Simulation summary

DFT-PBEsol gives BaCa (space group P4/nmm, no. 129) a mean atomic volume of 49 Å³ per atom.

PET-MAD-S 1.6 (machine-learned potential) gives La6In2GaGe (space group F222) a mean atomic volume of 30 Å³ per atom.

DFT (LDA) gives ZrSe (space group P63/mmc) a mean atomic volume of 19 Å³ per atom.

DFT-PBEsol predicts that GaAl₃N₃P (space group Pm, no. 6) has a mean atomic volume of 13 Å³ per atom.

HISS predicts that Li₂WPd₉ (space group P4/mmm, no. 123) has a mean atomic volume of 15 Å³ per atom.

r2SCAN+rVV10+SOC predicts that AlIn₂GaP₃Sb (space group Pm, no. 6) has a mean atomic volume of 25 Å³ per atom.

DFT-r2SCAN gives Ti2V3Al (space group Amm2) a mean atomic volume of 15 Å³ per atom.

PET-OMAD-S (machine-learned potential) gives Pt₅Cu₄ (space group I4/mmm, no. 139) a mean atomic volume of 14 Å³ per atom.

DFT-r2SCAN predicts that Sr2Pt2SiGe5 (space group Amm2) has a mean atomic volume of 20 Å³ per atom.

rev-vdW-DF2 gives Zr₂NbSnS₆Te₂ (space group Cm, no. 8) a mean atomic volume of 24 Å³ per atom.

GFN1-xTB (tight binding) gives MoSe3 (space group Cmcm) a mean atomic volume of 23 Å³ per atom.

DFT-PBEsol predicts that ScGaAl (space group Pnma) has a mean atomic volume of 18 Å³ per atom.